{"formula": "cubic RuSi", "sg": "Pm3̄m", "case": "I at a vacancy trap on the Si sublattice, I next to 8 Ru and 6 Si, including the vacancy's formation, I taken from I2 gas, removed Si referred to the pure element", "xc": "r²SCAN", "remark": "not checked against measurements", "solution energy without ZPE correction [eV]": 6.48, "zero-point-corrected energy of solution ΔE_sol [eV]": 6.50}
{"formula": "hexagonal TaB₂", "sg": "P6/mmm", "case": "Cd at the B position", "xc": "optB86b-vdW on r²SCAN geometries", "remark": "not checked against measurements", "defect formation energy of dissolved Cd, chemical potentials fixed by bulk Cd and bulk B [eV]": 6.61}